Simulation summary

[r2SCAN+SOC] CaYAuTe2Se (Cmcm): valence spin splitting = 0.00 meV, valence spin splitting coefficient α = 0.00 eV Å, conduction spin splitting = 0.00 meV, conduction spin splitting coefficient α = 0.00 eV Å
[r2SCAN meta-GGA] SrLaAgS3 (C2/m): r2SCAN gap without the coupling = 1.32 eV
[r2SCAN+rVV10] Sr5Ag2Bi5 (C2/m): states at the Fermi level = 0.34 per eV per atom
[r2SCAN+rVV10] NaSrBr2Cl (Cmcm): electrons per atom (filled shells, Br 4p) = 5.8, band centre from the valence band top (filled shells, Br 4p) = -1.23 eV, electrons per atom (filled shells, Cl 3p) = 5.8, band centre from the valence band top (filled shells, Cl 3p) = -1.78 eV
[r2SCAN meta-GGA] FeCoPd4 (P4/mmm): log moment slope with log volume = 0.08, hydrostatic bulk modulus = 174 GPa
[r2SCAN meta-GGA] HfFe6Ga6 (Immm): field gradient Vzz (Hf) = -7.97 ×10²¹ V/m², field gradient's asymmetry (Hf) = 0.38, quadrupole coupling size (Hf) = 650 MHz, highest NQR line (Hf) = 137 MHz
[r2SCAN meta-GGA] Th6RuSn2 (P-62m): interband ε2 (0.5 eV) = 146, interband ε2 (0.75 eV) = 91, interband ε2 (1 eV) = 62, interband ε2 (1.25 eV) = 43, interband ε2 (1.5 eV) = 36, interband ε2 (2 eV) = 21
[r2SCAN meta-GGA] Pt9In2Sb (P4/mmm): elastic constant (C11) = 286 GPa, elastic constant (C12) = 184 GPa, elastic constant (C13) = 183 GPa, elastic constant (C33) = 284 GPa, elastic constant (C44) = 76.2 GPa, elastic constant (C66) = 72.5 GPa